r2SCAN meta-GGA run on AgAuCu4I4Br4 (space group Imm2) finished: mean interatomic distance between gold and its 4 nearest neighbouring atoms = 2.699 angstrom
r2SCAN meta-GGA run on Ba3AgAu3In2 (space group Cm) finished: mean interatomic distance between gold and its 4 nearest neighbouring atoms = 3.013 angstrom, mean interatomic distance between silver and its 4 nearest neighbouring atoms = 2.955 angstrom
HSE06 hybrid DFT run on AgAu3Cd2O8 (space group P-1) finished: mean interatomic distance between gold and its 4 nearest neighbouring atoms = 1.990 angstrom
HSE06 hybrid DFT run on AgAu3O6 (space group P1) finished: mean interatomic distance between gold and its 4 nearest neighbouring atoms = 1.999 angstrom